{"formula": "SnTi₂Hf₃", "sg": "Cmmm, #65", "xc": "DFT (r2SCAN)", "Hf 5d projected DOS at the Fermi level (states/eV per Hf atom)": 0.53, "Ti 3d projected DOS at the Fermi level (states/eV per Ti atom)": 0.58, "Sn 5s projected DOS at the Fermi level (states/eV per Sn atom)": 0.013, "Sn 5p projected DOS at the Fermi level (states/eV per Sn atom)": 0.11}
{"formula": "Sr2Rh2Zn15", "sg": "R-3m", "xc": "DFT (r2SCAN)", "Sr 4d projected DOS at the Fermi level (states/eV per Sr atom)": 0.73, "Rh 4d projected DOS at the Fermi level (states/eV per Rh atom)": 0.71, "Zn 3d projected DOS at the Fermi level (states/eV per Zn atom)": 0.009}
{"formula": "GaIn₄Ba₅", "sg": "P4/mmm, #123", "xc": "DFT (r2SCAN)", "Ba 5d projected DOS at the Fermi level (states/eV per Ba atom)": 0.062, "In 5s projected DOS at the Fermi level (states/eV per In atom)": 0.005, "In 5p projected DOS at the Fermi level (states/eV per In atom)": 0.061, "Ga 4s projected DOS at the Fermi level (states/eV per Ga atom)": 0.004, "Ga 4p projected DOS at the Fermi level (states/eV per Ga atom)": 0.10}
{"formula": "GaInMg", "sg": "P-62m, #189", "xc": "DFT (r2SCAN)", "In 5s projected DOS at the Fermi level (states/eV per In atom)": 0.10, "In 5p projected DOS at the Fermi level (states/eV per In atom)": 0.26, "Ga 4s projected DOS at the Fermi level (states/eV per Ga atom)": 0.050, "Ga 4p projected DOS at the Fermi level (states/eV per Ga atom)": 0.49}